Calculated properties

hydroxylated monoclinic HfO2(-111), with 2.3 terminal OH and 2.3 bridging OH per nm², surface O atom (bonded to Hf, and to Sn of the adsorbate; level with the adsorbate-free surface's top heavy atom) beside the adsorbed product of the step O-H* + O-Sn(NMe2)3* → (O)2Sn(NMe2)2* + HNMe2 (earlier: Sn(NMe2)4 binds at O-H and loses NMe2 as HNMe2), coverage 0.76 per nm² / r2SCAN+rVV10 (remark: the product may have lower forms) / bond length O-Hf: 2.01 Å / bond length O-Sn (to the adsorbate): 1.93 Å